First-principles data

Q: What does HSE06@PBE give for ordered W0.5Mo0.5O3 (Pm, monoclinic) (strained +1.5% in shear between [100] and [010])?
A: The theoretical smallest valence-to-conduction band gap at the same k-point is 3.900 eV.

Task: estimate the mBJ result for alpha-zinc phosphide (P42/nmc, tetragonal) (biaxially strained by -1% in the (100) plane).
Answer: theoretical smallest valence-to-conduction band gap at the same k-point 1.226 eV
In experiments on unstrained Zn3P2 (tetragonal, P42/nmc), the band gap is 1.5 eV (direct).